{"compound": "TiHf2NbO8", "space_group": "Cmm2", "system": "neutral Hf vacancy defect (Vac(Hf)) (site 1 of 2), 24-atom simulation cell, with respect to the elemental phases", "method": "hybrid DFT (HSE06)", "remark": "doubtful: it includes the strain energy of another functional's geometry", "formation enthalpy [eV]": 11.05}
{"compound": "La2CoPtO6", "space_group": "P21/c", "method": "PET-OMat-S (machine-learned potential)", "cell volume per atom [Å³/atom]": 12.9}
{"compound": "Co2AlSi2", "space_group": "P-3m1", "system": "Sb at the Si position (Sb(Si)), on 1 of 18 sublattice sites", "method": "vdW-DF3-opt1", "electronic density of states near the Fermi level (within about 0.4 eV) [states/eV per atom]": 0.308}
{"compound": "Rh3P2", "space_group": "C222", "system": "Bi at the P position (Bi(P)), on 1 of 12 sublattice sites", "method": "DFT-PBEsol", "remark": "doubtful: it relaxed to a cell whose proportions differ from the given one's by over 8%", "energy of substitution [eV]": 1.72}
{"compound": "Ag2PdSn", "space_group": "P-6m2", "system": "In at the Pd position (In(Pd)), on 1 of 9 sublattice sites", "method": "vdW-DF2", "remark": "doubtful: it includes the strain energy of another functional's geometry", "energy of substitution [eV]": -0.63}
{"compound": "NbPt2", "space_group": "Immm", "system": "(110) surface, 11.4 Å film", "method": "DFT-PBEsol", "electronic density of states near the Fermi level (within about 0.2 eV) [states/eV per atom]": 0.662}
{"compound": "MgTa4Rh5", "space_group": "P4/mmm", "method": "DFT-PBEsol", "heat of formation [eV per atom]": -0.48}
{"compound": "In8N5P3", "space_group": "Pm", "system": "neutral Cu interstitial defect (Cu(i)), supercell size: 32 atoms", "method": "DFT (r2SCAN)", "electronic density of states near the Fermi level (within about 0.4 eV) [states/eV per atom]": 0.086}
{"compound": "double perovskite Sr2AlTaO6", "space_group": "Fm-3m", "system": "Ca substituting for Sr, 1 in 8", "method": "DFT (r2SCAN)", "lattice parameter a [Å]": 7.772, "average distance from the dopant site to its 12 nearest neighbors [Å]": 2.729, "lattice volume change on a per-atom basis [%]": -0.558}
{"compound": "MoCuAl2", "space_group": "P4/mmm", "system": "neutral Cu vacancy, 32-atom cell", "method": "hybrid DFT (HSE06)", "remark": "doubtful", "cell spin magnetic moment [μB]": 4.992}
{"compound": "Y2IrNiB2N2", "space_group": "P-4m2", "system": "neutral Y self-interstitial (Y(i)), 32-atom simulation cell, with respect to the elemental phases", "method": "DFT (r2SCAN)", "formation enthalpy [eV]": 8.53}
{"compound": "YSc2Ag3S6", "space_group": "P31m", "method": "hybrid DFT (HSE06)", "bulk modulus B0 [GPa]": 66}
{"compound": "MnNi5", "system": "film, in (10-10) orientation,, thickness ≈ 7 Å, indexed as {11-20} in the underlying hexagonal cell, Pd substituted for the outermost Ni", "method": "hybrid DFT (HSE06)", "electron work function [eV]": 4.42}
{"compound": "Ga7P4As3", "space_group": "Imm2", "system": "Al at the Ga position (Al(Ga)) (next to 3 As and 1 P), on 1 of 14 sublattice sites", "method": "PET-OMAD-S (machine-learned potential)", "energy of substitution [eV]": -0.23}
{"compound": "Bi2O2Se", "space_group": "C2/c", "method": "WC", "computed band gap [eV]": 1.20}
{"compound": "Ti4Ru6Bi2SbAs", "space_group": "Cm", "method": "DFT-PBEsol", "heat of formation [eV per atom]": -0.35}
{"compound": "Pb3O4", "space_group": "P42/mbc", "system": "As substituting for O (site 1 of 2), 1 in 16", "method": "rVV10", "remark": "doubtful", "computed width of the largest electronic gap close to EF [eV]": 0.484, "lab value": "undoped Pb3O4 (red lead, P42/mbc): band gap = 2.14 eV"}
{"compound": "MoSi7C8", "space_group": "I-4m2", "system": "neutral C vacancy defect (Vac(C)) (next to 1 Mo and 3 Si), supercell size: 32 atoms", "method": "DFT (r2SCAN)", "electronic density of states near the Fermi level (within about 0.4 eV) [states/eV per atom]": 0.126, "spin polarization ratio near the Fermi energy [%]": 49.23, "cell spin magnetic moment [μB]": 2.827, "maximum site-projected spin moment [μB]": 1.007}
{"compound": "BaScAu", "space_group": "P4/nmm", "system": "(100) surface, 7.2 Å film", "method": "BEEF-vdW", "computed band gap [eV]": 0.00}
{"compound": "Mg2HfPt3", "space_group": "P-3m1", "system": "neutral Mg vacancy (next to 3 Hf, 3 Mg and 8 Pt), 36-atom cell", "method": "r2SCAN+SOC", "electronic density of states near the Fermi level (within about 0.4 eV) [states/eV per atom]": 0.447}
{"compound": "In3AlAs4", "space_group": "Amm2", "system": "Mg at the In position (Mg(In)) (site 1 of 2), on 1 of 12 sublattice sites", "method": "PET-MAD-S 1.6 (machine-learned potential)", "energy of substitution [eV]": -0.15}
{"compound": "Sr4Pd2LiCuAs4", "space_group": "Imm2", "method": "DFT (r2SCAN)", "electronic density of states near the Fermi level (within about 0.4 eV) [states/eV per atom]": 0.368, "Sr2PdCuAs2–Sr2PdLiAs2 mixing energy (P-6m2 endmembers as reference) [meV per atom]": 3.020}
{"compound": "NiPbF6", "space_group": "R-3", "system": "(10-10) surface plane, slab thickness = 4.5 Å", "method": "DFT (r2SCAN)", "mean nearest-neighbor separation [Å]": 1.989, "slab thickness between the outermost nuclei [Å]": 4.426, "shortest interatomic distance d_min [Å]": 1.912}
{"compound": "K3Na2I5", "space_group": "Immm", "method": "DFT-PBEsol", "reciprocal of the direction-averaged inverse hole effective mass [m₀]": 1.161, "G_VRH [GPa]": 6.90, "aggregate Young's modulus Y (VRH) [GPa]": 17.73, "Poisson's ratio from the Hill-averaged bulk and shear moduli": 0.285, "polycrystalline longitudinal elastic wave velocity vl [km s⁻¹]": 2.597}